Relaxed structures from a DFT study of O on As's site next to Si on Ga's site in GaAs (F-43m)

They can include metastable forms, forms that only their symmetry keeps from distorting, and reference structures, such as a clean host or a free molecule. Many lattices were held, and may come from another functional. Learned potentials proposed many of the starting structures, and made any amorphous part.

A supercell with the defect (31 As, 31 Ga, 1 O and 1 Si atoms, charge +2), relaxed in r2SCAN:
64
Lattice="0 0 -11.3358 11.3362 0 0 0 -11.3362 0" pbc="T T T"
Ga 2.831 -8.48 -11.319
Ga 5.609 -5.608 -11.308
Ga 8.481 -2.831 -11.319
Si 2.616 -2.614 -11.283
Ga 0.254 -0.253 -11.285
As 1.463 -9.947 -9.925
As 7.082 -9.933 -9.927
As 4.255 -7.081 -9.908
As 9.932 -7.084 -9.927
As 7.082 -4.255 -9.907
As 1.434 -4.2 -9.927
As 9.947 -1.463 -9.925
As 4.201 -1.434 -9.926
Ga 2.857 -11.307 -8.466
Ga 5.691 -8.492 -8.502
Ga 11.334 -8.526 -8.535
Ga 8.492 -5.692 -8.501
Ga 2.863 -5.647 -8.505
Ga 5.647 -2.864 -8.505
Ga 11.307 -2.857 -8.466
Ga 8.525 0 -8.535
As 4.278 -9.894 -7.065
As 9.913 -9.914 -7.105
As 1.409 -7.076 -7.128
As 7.084 -7.084 -7.067
As 4.25 -4.251 -7.059
As 9.894 -4.279 -7.065
As 1.412 -1.412 -7.106
As 7.075 -1.411 -7.127
Ga 5.711 -11.31 -5.681
Ga 8.504 -8.505 -5.671
Ga 2.853 -8.44 -5.684
Ga 11.311 -5.713 -5.68
Ga 8.441 -2.853 -5.684
Ga 2.812 -2.812 -5.7
Ga 0.002 -0.002 -5.718
Ga 5.666 -5.666 -5.647
As 1.373 -9.877 -4.293
As 1.438 -4.272 -4.278
As 4.272 -1.438 -4.278
As 9.877 -1.373 -4.293
As 7.108 -9.912 -4.23
As 9.912 -7.109 -4.229
As 4.241 -7.042 -4.207
As 7.042 -4.242 -4.207
Ga 3.08 -11.062 -3.094
Ga 11.062 -3.08 -3.094
Ga 8.52 -11.314 -2.794
Ga 5.695 -8.465 -2.84
Ga 11.314 -8.52 -2.794
Ga 8.466 -5.696 -2.84
Ga 2.807 -5.636 -2.773
Ga 5.637 -2.807 -2.774
As 10.067 -10.068 -1.361
As 4.28 -9.89 -1.382
As 1.414 -7.097 -1.407
As 7.077 -7.077 -1.375
As 9.89 -4.28 -1.383
As 7.097 -1.414 -1.407
As 4.079 -4.078 -1.327
O 1.572 -1.567 -0.643
Ga 8.565 -8.567 -0.002
Ga 0.027 -5.672 -0.002
Ga 5.672 -0.027 -0.002

A supercell with the defect (31 As, 31 Ga, 1 O and 1 Si atoms, charge +2), relaxed in HSE06:
64
Lattice="0 0 -11.3358 11.3362 0 0 0 -11.3362 0" pbc="T T T"
Ga 2.83 -8.48 -11.321
Ga 5.61 -5.611 -11.308
Ga 8.48 -2.83 -11.321
Si 2.619 -2.619 -11.27
Ga 0.263 -0.263 -11.276
As 1.464 -9.947 -9.924
As 7.082 -9.932 -9.93
As 4.255 -7.083 -9.909
As 9.933 -7.082 -9.929
As 7.083 -4.256 -9.909
As 1.437 -4.203 -9.924
As 9.947 -1.465 -9.924
As 4.202 -1.437 -9.924
Ga 2.86 -11.306 -8.464
Ga -0.001 -8.526 -8.537
Ga 5.691 -8.494 -8.501
Ga 8.495 -5.691 -8.501
Ga 2.866 -5.65 -8.505
Ga 5.649 -2.867 -8.505
Ga 11.306 -2.86 -8.464
Ga 8.526 0.001 -8.537
As 4.28 -9.894 -7.062
As 9.912 -9.912 -7.106
As 1.41 -7.076 -7.131
As 7.083 -7.083 -7.068
As 4.25 -4.251 -7.06
As 9.894 -4.279 -7.062
As 1.41 -1.41 -7.108
As 7.075 -1.411 -7.132
Ga 5.715 -11.314 -5.681
Ga 8.504 -8.504 -5.671
Ga 2.851 -8.438 -5.685
Ga 11.313 -5.715 -5.681
Ga 8.438 -2.851 -5.685
Ga 2.81 -2.811 -5.703
Ga 0.001 -0.001 -5.719
Ga 5.667 -5.667 -5.648
As 1.367 -9.87 -4.297
As 1.438 -4.273 -4.282
As 4.273 -1.439 -4.282
As 9.87 -1.368 -4.297
As 7.108 -9.911 -4.229
As 9.911 -7.109 -4.229
As 4.24 -7.041 -4.207
As 7.04 -4.24 -4.206
Ga 3.09 -11.047 -3.11
Ga 11.047 -3.089 -3.11
Ga 8.521 -11.31 -2.789
Ga 5.697 -8.463 -2.84
Ga 11.31 -8.52 -2.789
Ga 8.463 -5.697 -2.84
Ga 2.807 -5.633 -2.772
Ga 5.633 -2.807 -2.771
As 10.073 -10.073 -1.354
As 4.281 -9.887 -1.383
As 1.413 -7.095 -1.41
As 7.077 -7.077 -1.374
As 9.887 -4.282 -1.383
As 7.095 -1.413 -1.409
As 4.074 -4.074 -1.318
O 1.574 -1.574 -0.618
Ga 8.567 -8.567 -0.003
Ga 0.029 -5.671 -0.002
Ga 5.671 -0.029 -0.002

A supercell with the defect (31 As, 31 Ga, 1 O and 1 Si atoms, charge +2), relaxed in PBEsol:
64
Lattice="0 0 -11.3358 11.3362 0 0 0 -11.3362 0" pbc="T T T"
Ga 2.834 -8.48 -11.32
Ga 5.611 -5.611 -11.306
Ga 8.48 -2.834 -11.321
Si 2.616 -2.616 -11.281
Ga 0.264 -0.264 -11.282
As 1.465 -9.946 -9.925
As 7.079 -9.933 -9.929
As 4.257 -7.085 -9.906
As 9.932 -7.081 -9.929
As 7.084 -4.258 -9.906
As 1.432 -4.206 -9.921
As 9.945 -1.465 -9.926
As 4.205 -1.432 -9.921
Ga 2.86 -11.304 -8.463
Ga 5.691 -8.496 -8.499
Ga 11.335 -8.525 -8.539
Ga 2.867 -5.65 -8.503
Ga 8.496 -5.692 -8.499
Ga 5.65 -2.867 -8.504
Ga 11.304 -2.859 -8.463
Ga 8.525 0.001 -8.539
As 4.28 -9.893 -7.058
As 9.908 -9.909 -7.11
As 1.408 -7.076 -7.131
As 7.084 -7.084 -7.068
As 4.251 -4.251 -7.059
As 9.893 -4.28 -7.059
As 1.409 -1.409 -7.11
As 7.076 -1.409 -7.131
Ga 5.713 -11.313 -5.677
Ga 11.334 -11.334 -5.724
Ga 8.503 -8.503 -5.67
Ga 2.851 -8.439 -5.681
Ga 11.313 -5.713 -5.677
Ga 8.439 -2.851 -5.68
Ga 2.81 -2.811 -5.704
Ga 5.668 -5.667 -5.647
As 1.362 -9.868 -4.299
As 1.44 -4.273 -4.281
As 4.273 -1.441 -4.281
As 9.869 -1.362 -4.298
As 7.109 -9.911 -4.23
As 9.911 -7.109 -4.23
As 4.241 -7.041 -4.207
As 7.041 -4.241 -4.206
Ga 3.078 -11.054 -3.102
Ga 11.055 -3.078 -3.101
Ga 8.521 -11.307 -2.788
Ga 5.696 -8.465 -2.841
Ga 11.307 -8.521 -2.788
Ga 8.465 -5.697 -2.841
Ga 2.809 -5.634 -2.773
Ga 5.634 -2.809 -2.772
As 4.284 -9.887 -1.383
As 1.415 -7.098 -1.411
As 7.077 -7.078 -1.372
As 9.887 -4.284 -1.383
As 7.098 -1.415 -1.411
As 10.072 -10.072 -1.349
As 4.081 -4.081 -1.323
O 1.567 -1.567 -0.654
Ga 8.567 -8.568 -0.001
Ga 0.031 -5.672 -0.004
Ga 5.672 -0.031 -0.004

A supercell with the defect (31 As, 31 Ga, 1 O and 1 Si atoms, charge +2), relaxed in RPBE:
64
Lattice="0 0 -11.3358 11.3362 0 0 0 -11.3362 0" pbc="T T T"
Ga 8.563 -8.563 -11.332
Ga 2.83 -8.482 -11.316
Ga 5.611 -5.611 -11.306
Ga 8.482 -2.83 -11.316
Si 2.619 -2.619 -11.327
Ga 0.26 -0.259 -11.325
As 1.455 -9.955 -9.936
As 7.075 -9.934 -9.928
As 4.255 -7.085 -9.904
As 9.933 -7.075 -9.927
As 7.084 -4.255 -9.904
As 1.442 -4.189 -9.941
As 9.956 -1.455 -9.936
As 4.188 -1.442 -9.941
Ga 2.857 -11.307 -8.471
Ga 8.528 -11.332 -8.541
Ga 5.687 -8.497 -8.496
Ga 11.331 -8.528 -8.54
Ga 8.497 -5.687 -8.495
Ga 2.864 -5.643 -8.507
Ga 5.642 -2.864 -8.508
Ga 11.308 -2.856 -8.471
As 4.274 -9.899 -7.058
As 9.907 -9.908 -7.104
As 1.408 -7.077 -7.129
As 7.083 -7.083 -7.067
As 4.25 -4.251 -7.056
As 9.899 -4.274 -7.058
As 1.412 -1.411 -7.11
As 7.076 -1.409 -7.13
Ga 5.706 -11.319 -5.67
Ga 8.5 -8.501 -5.667
Ga 2.846 -8.448 -5.672
Ga 11.318 -5.706 -5.67
Ga 2.811 -2.811 -5.699
Ga 8.448 -2.846 -5.672
Ga -0.001 0.001 -5.722
Ga 5.669 -5.668 -5.646
As 1.359 -9.883 -4.283
As 1.446 -4.266 -4.268
As 4.266 -1.447 -4.268
As 9.884 -1.36 -4.282
As 7.103 -9.91 -4.228
As 9.909 -7.103 -4.227
As 4.242 -7.046 -4.205
As 7.045 -4.241 -4.204
Ga 3.035 -11.104 -3.05
Ga 11.105 -3.036 -3.049
Ga 8.518 -11.303 -2.79
Ga 5.687 -8.472 -2.833
Ga 11.303 -8.518 -2.79
Ga 8.472 -5.687 -2.833
Ga 2.814 -5.638 -2.772
Ga 5.638 -2.814 -2.771
As 10.065 -10.065 -1.35
As 4.274 -9.897 -1.373
As 1.416 -7.1 -1.412
As 7.077 -7.077 -1.37
As 9.898 -4.274 -1.373
As 7.101 -1.416 -1.412
As 4.084 -4.084 -1.322
O 1.585 -1.585 -0.768
Ga 0.036 -5.67 -0.001
Ga 5.67 -0.036 -0.002
